Relaxed structures from a DFT study of the reaction Ru(EtCp)(dmpd)* + O* → Ru(CH3C(CH)CHC(CH2)CH3)(EtCp)* + OH* on Ru(10-15) precovered with 5.9 O per nm²

They can include metastable forms and reference structures, such as a clean host or a free molecule. Learned potentials proposed many of the starting structures, and made any amorphous part.

A slab (O10Ru100), relaxed in rev-vdW-DF2 with the first 50 atoms held:
110
Lattice="14.2115 0 0 -6.4626 11.9131 0 0 0 27.5" pbc="T T F"
Ru 7.378 0.919 6
Ru 6.086 3.301 6
Ru 4.793 5.684 6
Ru 3.501 8.067 6
Ru 2.208 10.449 6
Ru 0.273 0.148 6.134
Ru -1.02 2.53 6.134
Ru -2.312 4.913 6.134
Ru -3.605 7.296 6.134
Ru -4.897 9.678 6.134
Ru 4.793 1.058 6.803
Ru 3.501 3.441 6.803
Ru 2.208 5.824 6.803
Ru 0.916 8.206 6.803
Ru -0.377 10.589 6.803
Ru 11.899 0.287 6.937
Ru 10.607 2.67 6.937
Ru 9.314 5.053 6.937
Ru 8.022 7.435 6.937
Ru 6.729 9.818 6.937
Ru 2.208 1.198 7.607
Ru 0.916 3.581 7.607
Ru -0.377 5.963 7.607
Ru -1.669 8.346 7.607
Ru -2.962 10.729 7.607
Ru 9.314 0.427 7.741
Ru 8.022 2.81 7.741
Ru 6.729 5.192 7.741
Ru 5.437 7.575 7.741
Ru 4.144 9.957 7.741
Ru -0.377 1.338 8.41
Ru -1.669 3.72 8.41
Ru -2.962 6.103 8.41
Ru -4.254 8.485 8.41
Ru -5.547 10.868 8.41
Ru 6.729 0.567 8.544
Ru 5.437 2.949 8.544
Ru 4.144 5.332 8.544
Ru 2.852 7.714 8.544
Ru 1.559 10.097 8.544
Ru 11.25 1.477 9.214
Ru 9.957 3.86 9.214
Ru 8.665 6.242 9.214
Ru 7.372 8.625 9.214
Ru 6.08 11.008 9.214
Ru 4.144 0.706 9.348
Ru 2.852 3.089 9.348
Ru 1.559 5.471 9.348
Ru 0.267 7.854 9.348
Ru -1.026 10.237 9.348
Ru 8.681 1.621 10.006
Ru 7.38 4.01 10.011
Ru 6.075 6.394 9.994
Ru 4.788 8.757 9.981
Ru 3.515 11.143 10.019
Ru 1.551 0.836 10.096
Ru 0.271 3.229 10.123
Ru -1.015 5.615 10.117
Ru -2.297 7.994 10.138
Ru -3.608 10.389 10.165
Ru 6.059 1.761 10.802
Ru 4.775 4.109 10.802
Ru 3.488 6.523 10.814
Ru 2.215 8.912 10.797
Ru 0.902 11.284 10.797
Ru 13.153 0.969 10.936
Ru 11.876 3.35 10.924
Ru 10.578 5.751 10.923
Ru 9.306 8.138 10.928
Ru 8.012 10.506 10.936
Ru 2.17 4.268 11.58
Ru 0.877 6.635 11.637
Ru -0.422 9.03 11.644
Ru -1.705 11.404 11.597
Ru 10.565 1.092 11.74
Ru 3.524 1.916 11.662
Ru 9.291 3.482 11.748
Ru 8.07 5.858 11.78
Ru 6.764 8.294 11.821
Ru 5.395 10.668 11.773
Ru -0.387 4.363 12.308
Ru 8.027 1.321 12.436
Ru 0.795 2.08 12.387
Ru -1.618 6.771 12.359
Ru -2.904 9.23 12.386
Ru -4.26 11.576 12.443
Ru 6.693 3.587 12.487
Ru 5.41 5.958 12.502
Ru 2.747 10.864 12.543
Ru 4.079 8.361 12.613
Ru 12.577 2.199 13.079
Ru 11.26 4.495 13.109
Ru 7.326 11.771 13.15
O 7.024 6.798 13.214
Ru 10.037 6.99 13.157
O 5.71 9.323 13.224
Ru 8.771 9.333 13.163
O 2.452 1.471 13.301
Ru 5.507 1.462 13.302
Ru 4.237 3.813 13.305
Ru 2.812 6.271 13.292
Ru 0.328 10.859 13.295
Ru 1.688 8.639 13.355
O -2.531 6.16 14.044
O -3.771 8.717 14.107
O -5.333 11.102 14.116
O 3.225 7.877 14.41
O 1.959 10.376 14.364
O 5.892 0.16 14.537
O 3.337 4.848 14.538
